{"compound": "monoclinic O2Zr", "space_group": "#14", "system": "Al–Cl defect pair (Al_{Zr}–Cl_{O}), charge -1, spin 1/2, on the O site with 3 Zr at a mean 2.09 Å, about C1 symmetry, nucleus: Cl with 1 Al at 2.33 Å and 2 Zr at 2.52 to 2.53 Å, part of the defect, 2.52 Å from the atom with the most spin", "method": "DFT-HSE06", "remark": "the isotropic part lacks core polarization; in a test radical the isotropic part was over 25% off the all-electron value", "a_iso(³⁵Cl) [MHz]": -0.47, "anisotropic ³⁵Cl hyperfine parameter b (A∥ = a + 2b) [MHz]": 0.58}
{"compound": "Si", "system": "Se–Cl defect pair (Se_{Si}–Cl_{i}), charge 0, spin 1/2, about Cs symmetry, nucleus: Cl with 1 Si at 2.06 Å, part of the defect, 3.03 Å from the atom with the most spin", "method": "PBEsol on HSE06 geometries", "remark": "probably depends on the cell's size; sensitive to the k-mesh; rough, as it's sensitive to the k-mesh; the isotropic part lacks core polarization; in a test radical the isotropic part was over 25% off the all-electron value", "a_iso(³⁵Cl) [MHz]": 8.51, "anisotropic ³⁵Cl hyperfine parameter b (A∥ = a + 2b) [MHz]": 1.30}